First-principles data

DFT-HSE06 predicts that Fe$_{2}$Cr$_{3}$O$_{12}$ (P2$_{1}$/c, No. 14) (remark: not the ground state) has a net magnetization of 0.59 μ_B/atom.